Within r²SCAN, TaSbO$_{5}$ (100) (P2$_{1}$/c) is found to have a surface formation energy of 1.07 J/m2.

magnesium molybdate (MgMoO$_{4}$) (P$\bar{1}$) was studied in r²SCAN, where its theoretical density equals 2.88 g/cm^3, its energy relative to competing phases equals 26 meV per atom and its cohesive energy per atom equals 5.58 eV/atom.